Simulation summary

Compound  Case  Method  Remark  Outward kinetic energy left to the SiH2 once it has escaped (estimated after a recoil of 8.626 eV) [eV]  Outward kinetic energy left to the SiH2 once it has escaped (estimated after a recoil of 9.1 eV) [eV]  Outward kinetic energy left to the SiH once it has escaped (estimated after a recoil of 9.6 eV) [eV]  Outward kinetic energy left to the SiH2 once it has escaped (estimated after a recoil of 12.6 eV) [eV]  Outward kinetic energy left to the SiH2 once it has escaped (estimated after a recoil of 14.66 eV) [eV]
Si0.5Ge0.5(100)-(2×1), with one H on each dimer atom  recoil ejection of SiH from the surface, kick 50° from the outward normal at a random open azimuth to the group SiH as a whole, which has 3 Si-Ge bonds to the surface and whose Si lies 1.47 Å below the highest atom, 1.22 nm² cell at 0 K  r2SCAN molecular dynamics  not checked against measurements  0.19  0.13  0.32  0.94  1.50